DFT results

When the recoil ejection of TiO from the surface of initially bare TiN(100), with N replaced by O at 2.8 per nm² (kick along the outward normal to the group TiO as a whole with ligands that it shared with its neighbours, which has 3 Ti-N, 1 Ti-O and 4 O-Ti bonds to the surface and whose Ti lies 0.22 Å below the highest atom, 0.71 nm² cell at 0 K) is calculated with r2SCAN, the average QTAIM charge of the N atoms directly bonded to it before the impulse is -1.76 e, the average QTAIM charge of the O atoms directly bonded to it before the impulse is -1.42 e and the average QTAIM charge of the Ti atoms directly bonded to it before the impulse is 1.74 e.